* magnesium on the Al sublattice at the Σ3 (111)[1-10] symmetric tilt grain boundary in NiAl with the CsCl structure, 7.04 solute atoms/nm²: PBEsol + Landauer transport (remark: the same calculation in r2SCAN missed its lab check on pure metals' clean boundaries; may not be converged) segregation-induced change in GB specific resistance 0.617 fΩ m², area-normalized resistance 1.30 fΩ m², mean probability of electron backscattering at the interface 58.4 %, Landauer conductance per unit area 0.4506 ×10¹⁵ S/m²
* silicon at the Σ3 (111) coherent twin boundary with a [1-10] tilt axis in fcc aluminum, sitting substitutionally on Al positions, solute excess counted as 2.89 solute atoms per nm²: LAK + Landauer transport (remark: the same calculation in r2SCAN missed its lab check on pure metals' clean boundaries; the solute hardly binds there; the solute's site lies off the boundary plane; may not be converged) segregation-induced change in GB specific resistance 0.094 fΩ m², area-normalized resistance 0.228 fΩ m², mean probability of electron backscattering at the interface 23.9 %, Landauer conductance per unit area 1.046 ×10¹⁵ S/m²